First-principles data

Calculations on the reaction OH* + BuPO3H2 → O2P(OH)Bu* + H2O (BuPO3H2 = butylphosphonic acid) on methylated amorphous SiO2 with 2.8 Si-CH3/nm² and 1.4 OH/nm² (model of SiOCH) (lateral cell area: 1.45 nm²) with ωB97M-V//r2SCAN+rVV10 (remark: r2SCAN+rVV10 missed its lab check on barriers; one patch of a glass that a learned potential made; the slab may have a lower form) yield an activation barrier from the adsorbed state of 0.78 eV and a saddle-point energy relative to the isolated reactants of -0.51 eV. With RPBE//r2SCAN+rVV10, we obtain for the etch step (*N)2SiF2 + CF4(g) → (*N)SiF3 + *N(CF3) (CF4 breaking the Si-N back bond; once the site has reacted with 1 HF) on Si3N4 (amorphous, surface F: 4.3 nm⁻², surface NH: 4.3 nm⁻²) (Si site with initial bond lengths Si-F 1.58, 1.58 Å and Si-N 1.72, 1.74 Å, breaking the 1.72 Å bond, 1.16 nm² cell) (remark: r2SCAN+rVV10 missed its lab check on barriers; its edge-sharing tetrahedra may be unusually reactive; one patch of a glass that a learned potential made; one site of one small amorphous model; the surface is metastable, as it has a lower form) an activation energy from the adsorbed state of 3.75 eV, a ΔE_TS vs. isolated reactants of 3.90 eV, a ΔE‡_rev of 3.97 eV and an overall activation energy (maximum energy increase from any state to any subsequent state) of 3.90 eV. Calculations on the etch step (*Si)3SiH + H2O(g) → (*Si)2SiH(OH) + *SiH (H2O breaking the Si-Si back bond) on Si(111) with one H bonded to every outermost Si atom (lateral cell area of 1.15 nm²) with HSE06-D3(BJ)//r2SCAN+rVV10 (remark: r2SCAN+rVV10 missed its lab check on barriers) yield an activation energy from the adsorbed state of 1.86 eV, a ΔE_TS (relative to the separated reactants) of 1.75 eV, a backward reaction barrier of 1.53 eV and an overall energy barrier (largest energy rise from any state to any later state) of 1.86 eV. Calculations on the reaction CH3* + H* → CH4(g) (recombinative desorption) at two neighbouring top atoms (Si-CH3 and Si-H) on otherwise H-passivated 4H-SiC (0001) surface (periodic cell with a 0.98 nm² cross section) with HSE06-D3(BJ)//r2SCAN+rVV10 (remark: r2SCAN+rVV10 missed its lab check on barriers; a spin crossing wasn't calculated) yield a barrier height ΔE‡ of 3.48 eV and a ΔE‡_rev (adsorbed products → TS) of 0.11 eV.